Computed values

Q: What does PBEsol+DMFT give for Ag on the Ca site in rhombohedral CaNbO₃ in R3c (1 in every 6 substituted)?
A: The long-time d-shell moment in the paramagnet (maximum over sites) is 0.229 μB and the maximum short-time (τ = 0) d-shell moment is 1.489 μB.

Task: estimate the PBEsol+DMFT result for tetragonal YRhPO in P4/nmm.
Answer: long-time d-shell moment in the paramagnet (maximum over sites) 0.120 μB, maximum short-time (τ = 0) d-shell moment 1.205 μB and quasi-particle mass in units of the bare band mass 1.108

Task: estimate the PBEsol+DMFT result for Mn substituting for Al in monoclinic AlNbO4 in C2/m (1 in 6).
Answer: long-time d-shell moment in the paramagnet (maximum over sites) 3.863 μB and maximum short-time (τ = 0) d-shell moment 3.947 μB

Q: What does PBEsol+DMFT give for tetragonal HgMoNi₂ in P4/mmm?
A: The long-time d-shell moment in the paramagnet (maximum over sites) is 0.123 μB, the maximum short-time (τ = 0) d-shell moment is 1.791 μB and the quasi-particle mass in units of the bare band mass is 1.333.

Q: What does PBEsol+DMFT give for trigonal TiCo₂As₂ in P3̄m1?
A: The long-time d-shell moment in the paramagnet (maximum over sites) is 0.187 μB, the maximum short-time (τ = 0) d-shell moment is 1.619 μB and the quasi-particle mass in units of the bare band mass is 1.342.

Task: estimate the PBEsol+DMFT result for tetragonal TaMoN in P4/nmm.
Answer: long-time d-shell moment in the paramagnet (maximum over sites) 0.000 μB, maximum short-time (τ = 0) d-shell moment 1.709 μB and quasi-particle mass in units of the bare band mass 1.051

Task: estimate the PBEsol+DMFT result for tetragonal MnFe₃PtNi₃ in P4mm.
Answer: long-time d-shell moment in the paramagnet (maximum over sites) 3.452 μB and maximum short-time (τ = 0) d-shell moment 3.621 μB

Task: estimate the PBEsol+DMFT result for orthorhombic Ti₃Sn.
Answer: long-time d-shell moment in the paramagnet (maximum over sites) 0.258 μB, maximum short-time (τ = 0) d-shell moment 1.694 μB and quasi-particle mass in units of the bare band mass 1.301